Compound, System, Theory, Remark, Change in work function on coating [eV]
pristine (111) facet of Ag, "ordered monolayer of the thiol C18H38S (R-SH → RS* + ½ H2, R = octadecyl), grafting density 3.97 molecules/nm², 2 per simulation cell", optB88-vdW on rev-vdW-DF2 geometries, this kind of calculation missed its lab check; without the metal adatoms that real thiolates bind; such changes were mostly too negative; noisy by about 0.05 eV, -0.73
pristine (110) facet of Mo, "ordered monolayer of the phosphonic acid C11H23O3P (R-PO(OH)2 → RPO3H* + ½ H2, R = undec-10-enyl), grafting density 3.58 molecules/nm², 1 per simulation cell", optB88-vdW on rev-vdW-DF2 geometries, this kind of calculation missed its lab check; such changes were mostly too negative; noisy by about 0.05 eV, -1.58
pristine (0001) facet of Ru, "ordered monolayer of the thiol C10H5F17S (R-SH → RS* + ½ H2, R = 1H,1H,2H,2H-perfluorodecyl), grafting density 2.27 molecules/nm², 1 per simulation cell", BEEF-vdW on rev-vdW-DF2 geometries, this kind of calculation missed its lab check; such changes were mostly too negative, -0.21
bare Au(111), "ordered monolayer of the phosphonic acid C4H11O3P (R-PO(OH)2 → RPO3H* + ½ H2, R = butyl), 4.58 molecules per nm², 1 per cell", rev-vdW-DF2, this kind of calculation missed its lab check; such changes were mostly too negative; without the herringbone reconstruction, -1.19